DFT results

formula	space group	system	functional	remark	surface energy [J/m2]
AgBSe2	I-42d	(110) surface, 10.0 Å film	TM	doubtful: it includes the strain energy of another functional's geometry	0.26
YNbSi	I4/mmm	(100) surface, 3.9 Å film	HSE06	doubtful: it includes the strain energy of another functional's geometry	1.84